Computed values

With rev-vdW-DF2 with spin-orbit coupling, we obtain for AbbA–BccB–CbbC–BaaB-stacked 4L GaSe (stacking written from the bottom layer up, anion sites capitalized) (remark: not checked against measurements) a share of the conduction band minimum on layer 1 from the bottom of 23 %, a share of the conduction band minimum on layer 2 from the bottom of 30 %, a share of the conduction band minimum on layer 3 from the bottom of 28 % and a share of the conduction band minimum on layer 4 from the bottom of 20 %.

Calculations on AbbA–CaaC–AbbA–BaaB-stacked 4L GaS (stacking written from the bottom layer up, anion sites capitalized) with HSE06 on r²SCAN+rVV10 geometries (remark: not checked against measurements) yield a share of the conduction band minimum on layer 1 from the bottom of 4 %, a share of the conduction band minimum on layer 2 from the bottom of 26 %, a share of the conduction band minimum on layer 3 from the bottom of 46 % and a share of the conduction band minimum on layer 4 from the bottom of 24 %.